Task: estimate the r²SCAN+U+rVV10 result for trigonal CsDyMnCl6 (P312, trigonal).
Answer: NV (300 K) 7.4e+20 cm⁻³, ΔE to next VB (same spin) 0.00 eV and splitting between the highest spin-up and highest spin-down valence states 1.05 eV